DFT results

Q: What does r2SCAN give for the rhombohedral CoNi3Cu4(11-20) surface (R3m) (3.7 Å film)?
A: The work function is 4.4 eV.

Task: estimate the WC result for the (10-11) surface of Pd2AuSn4 (R-3m) (11.2 Å film).
Answer: work function 4.3 eV

Q: What does HSE06 give for the hexagonal LaYNi4Sn2(11-20) surface (P-6m2) (4.3 Å film)?
A: The work function is 3.2 eV.

Task: estimate the PBEsol result for the tetragonal W4Cr5(100) surface (I4/mmm) (8.9 Å film).
Answer: work function 4.2 eV